Computed values

r²SCAN+rVV10 gives (H₃O)₂HfF₆ (space group P3̄m1, trigonal) an average volume per atom of 12.4 Å3/atom.
r²SCAN gives lanthanum cobalt germanide (La₃Co₂Ge₇) (space group Cmmm, orthorhombic) an average volume per atom of 20.0 Å3/atom.
r²SCAN+rVV10 predicts that C₁₀H₂₄CuN₄O₁₄ (space group P1̄, triclinic) has an average volume per atom of 8.4 Å3/atom.
r²SCAN gives niobium iron germanide (NbFeGe) (space group Pnma, orthorhombic) an average volume per atom of 14.8 Å3/atom.
r²SCAN+rVV10 gives thallium protactinium tin sulfide (Tl₃PaSn₂S₆) (space group C2/m, monoclinic) an average volume per atom of 26.8 Å3/atom.
r²SCAN gives the Ba-Rh-Sn compound BaRh₂Sn₂ (space group Fddd, orthorhombic) an average volume per atom of 25.3 Å3/atom.
r²SCAN+U+rVV10 gives manganese tin oxide (Mn₅SnO₁₂) (space group C2/m, monoclinic) an average volume per atom of 10.8 Å3/atom.
r²SCAN+U predicts that thallium indium neptunium bromide (TlIn₂NpBr₆) (space group R3, rhombohedral) has an average volume per atom of 39.9 Å3/atom.
r²SCAN predicts that ScAuAl2 (space group Cmcm) has an average volume per atom of 17.8 Å3/atom.
r²SCAN predicts that Y2SnF8 (space group C2/m) has an average volume per atom of 13.0 Å3/atom.
r²SCAN gives rubidium gold oxide (Rb₇Au₃O₂) (space group I4/mmm, tetragonal) an average volume per atom of 35.4 Å3/atom.
r²SCAN predicts that scandium cobalt selenide (Sc₄CoSe) (space group Pnma, orthorhombic) has an average volume per atom of 19.4 Å3/atom.